Calculated properties

compound	symmetry	theory	result
HfMn₂Nb	#123	r2SCAN meta-GGA	interband ε_2 averaged over 800–2500 nm 34
C₂H₅NS	#14	r²SCAN+rVV10	C 2p PDOS per atom integrated over occupied states 2.7; occupied C 2p band center relative to the valence band maximum -5.16 eV; H 1s PDOS per atom integrated over occupied states 0.6; occupied H 1s band center relative to the valence band maximum -6.03 eV; N 2p PDOS per atom integrated over occupied states 3.9; occupied N 2p band center relative to the valence band maximum -6.25 eV
AgCoH₆Li₂	#164	r2SCAN meta-GGA	average volume per atom 9.3 Å³ per atom
CrIr₂Ta	#123	r2SCAN meta-GGA	interband ε_2 at 3 eV 28; interband ε_2 at 5 eV 13